Calculated properties

(101) face of low cristobalite (SiO<sub>2</sub>) bearing 4.9 Cl atoms per nm², etch step (*O)SiCl3 + HCl(g) + H2O(g) → *OH + H2O(g) + SiCl4(g) (HCl breaking the last Si-O back bond, with H2O as the proton's relay; once the site has reacted with 2 HCl), 1.63 nm² cell / r2SCAN+rVV10 / newly formed O–H bond distance in the product state 0.98 Å